DFT results

Crystal	System	Theory	Remark	Thermochemical threshold energy at 0 K [eV]
gas-phase dissociative ionization e⁻ + AlHMeCl → AlHCl⁺ + CH3 + 2 e⁻	-	B2GP-PLYP-D3(BJ)//ωB97X-D3(BJ)	not checked against measurements	10.86
gas-phase dissociative electron attachment e⁻ + Si(OEt)2 → Si(OEt) + OEt⁻	-	CCSD(T)//ωB97X-D3(BJ)	not checked against measurements	3.16
the gas-phase dissociative electron attachment e⁻ + Si(iPr)Cl3 → SiCl3⁻ + iPr	-	B2GP-PLYP-D3(BJ)//ωB97X-D3(BJ)	not checked against measurements	0.84
gas-phase dissociative electron attachment e⁻ + MoO2(OiPr) → MoO(OiPr) + O⁻	-	PBE0-D3(BJ)//ωB97X-D3(BJ)	not checked against measurements	4.79
the gas-phase dissociative electron attachment e⁻ + NEtMe → CH3NCHCH3 + H⁻	parent molecule: ethylmethylaminyl radical	PBE0-D3(BJ)//ωB97X-D3(BJ)	not checked against measurements	0.76
gas-phase dissociative ionization e⁻ + SiMe2(NHSiMe3) → SiMe2 + NHSiMe3⁺ (rearranged) + 2 e⁻	-	B2GP-PLYP-D3(BJ)//ωB97X-D3(BJ)	not checked against measurements	9.39
dissociative ionization of gaseous CoI by electron impact to give Co + I⁺ + 2 e⁻	-	CCSD(T)//ωB97X-D3(BJ)	not checked against measurements; includes a large, rough spin-orbit shift	13.10
PBr(g) + e⁻ → P⁻(g) + Br(g)	-	B2GP-PLYP-D3(BJ)//ωB97X-D3(BJ)	not checked against measurements	2.04
dipolar dissociation (DD) channel e⁻ + MoO2Cl2(OH2) → O⁻ + [MoOCl2(OH2)]⁺ + e⁻ (gas phase)	-	r²SCAN-D4//ωB97X-D3(BJ)	not checked against measurements	12.25
gas-phase dissociative ionization e⁻ + ScCl2(OEt) → ScCl2 + OEt⁺ (rearranged) + 2 e⁻	-	r²SCAN-D4//ωB97X-D3(BJ)	not checked against measurements	11.41
the gas-phase dissociative electron attachment e⁻ + AsMe2(NHMe) → AsMe(NHMe) + CH3⁻	-	CCSD(T)//ωB97X-D3(BJ)	not checked against measurements	2.57
electron ionization of gaseous Sc(SH)3 with neutral loss of Sc(SH)2 to leave SH⁺ and 2 free electrons	-	B2GP-PLYP-D3(BJ)//ωB97X-D3(BJ)	not checked against measurements	14.31
dissociative electron attachment to gas-phase WO2(NH2) yielding WO(NH2)⁻ + O	-	B2GP-PLYP-D3(BJ)//ωB97X-D3(BJ)	not checked against measurements; a ground state's spin is unsure	6.44
gas-phase ion-pair formation e⁻ + nacnac → CH3NC(CH3)CHCCH3⁻ + NMe⁺ (rearranged) + e⁻	parent molecule: the neutral radical of the N,N'-dimethyl-2,4-pentanediiminato ligand	PBE0-D3(BJ)//ωB97X-D3(BJ)	not checked against measurements	10.66
the gas-phase dissociative ionization e⁻ + MnO2F → MnO2⁺ + F + 2 e⁻	-	PBE0-D3(BJ)//ωB97X-D3(BJ)	not checked against measurements; the double hybrid and the other functionals disagree; a ground state's spin is unsure	14.51
gas-phase dissociative ionization e⁻ + GaMe(OSiH3) → GaMe⁺ + SiH3O + 2 e⁻	-	ωB97M-V//ωB97X-D3(BJ)	not checked against measurements	10.87
electron-impact polar dissociation of Se(SH) gas to SH⁻ + Se⁺	-	r²SCAN-D4//ωB97X-D3(BJ)	not checked against measurements	10.43
gas-phase electron-impact dissociative ionization CHF2CHF2 + e⁻ → F⁺ + CHF2CHF + 2e⁻	parent molecule: 1,1,2,2-tetrafluoroethane	r²SCAN-D4//ωB97X-D3(BJ)	-	22.44
the gas-phase dissociative ionization e⁻ + Si(NMe2)2(OEt) → Si(NMe2)2 + OEt⁺ (rearranged) + 2 e⁻	-	r²SCAN-D4//ωB97X-D3(BJ)	not checked against measurements	9.37
the gas-phase dissociative ionization e⁻ + SiMe2(NCO) → SiMe2⁺ + NCO + 2 e⁻	-	B2GP-PLYP-D3(BJ)//ωB97X-D3(BJ)	not checked against measurements	11.90
gas-phase dissociative ionization e⁻ + Ru(allyl)(CO)2 → Ru(CO)2 + allyl⁺ + 2 e⁻	-	B2GP-PLYP-D3(BJ)//ωB97X-D3(BJ)	not checked against measurements	11.07
the gas-phase dissociative electron attachment e⁻ + Ir(C5Me5)(CO)2 → Ir(C5Me5)(CO)⁻ + CO	-	PBE0-D3(BJ)//ωB97X-D3(BJ)	not checked against measurements	1.74
dipolar dissociation (DD) channel e⁻ + SiHF → H⁻ + [SiF]⁺ + e⁻ (gas phase)	-	ωB97M-V//ωB97X-D3(BJ)	not checked against measurements	9.58
gas-phase dissociative ionization e⁻ + 1,3,5-C6H3F3 → C6H3F2 (SMILES Fc1c[c]cc(F)c1) + F⁺ + 2 e⁻	parent molecule: 1,3,5-trifluorobenzene	PBE0-D3(BJ)//ωB97X-D3(BJ)	-	22.77